Computed values

[PBEsol on rescaled r2SCAN geometries] Pd2Si (P-62m), interstitial C, under 1 bar each of CH4 and H2, if no compound forms (remark: not checked against measurements): log10 of the solubility in C atoms per host atom (100 °C) = -42.4, log10 of the solubility in C atoms per host atom (400 °C) = -21.4, log10 of the solubility in C atoms per host atom (800 °C) = -11.4
[RPBE on rescaled r2SCAN geometries] hafnium diboride (No. 191), interstitial carbon, in 1 bar CH4 + 1 bar H2, provided no compound precipitates (remark: not checked against measurements): log10 of the solubility in C atoms per host atom (100 °C) = -77.6, log10 of the solubility in C atoms per host atom (400 °C) = -40.7, log10 of the solubility in C atoms per host atom (800 °C) = -23.4
[PBEsol on rescaled r2SCAN geometries] rhodium silicide (No. 62), interstitial carbon, in 1 bar CH4 + 1 bar H2, provided no compound precipitates (remark: not checked against measurements): log10 of the solubility in C atoms per host atom (100 °C) = -52.4, log10 of the solubility in C atoms per host atom (400 °C) = -26.7, log10 of the solubility in C atoms per host atom (800 °C) = -14.6
[RPBE on rescaled r2SCAN geometries] tantalum metal (No. 136), C–vacancy complex, energetically preferred inequivalent Ta site, equilibrium vacancies, partial pressures of CH4 and H2 both 1 bar, compound formation excluded (remark: not checked against measurements): log10 of the solubility in C atoms per host atom (100 °C) = -34.8, log10 of the solubility in C atoms per host atom (400 °C) = -17.2, log10 of the solubility in C atoms per host atom (800 °C) = -8.7